Computed values

Within vdW-DF2, the H$_{2}$O$_{2}$ adsorption complex on clean Ir(111) (non-dissociative adsorption, θ = 0.98 nm⁻²) (remark: at best metastable, as a reacted form is lower in r2SCAN+rVV10) is found to have a shortest bond from adsorbate O to surface Ir of 2.33 Å.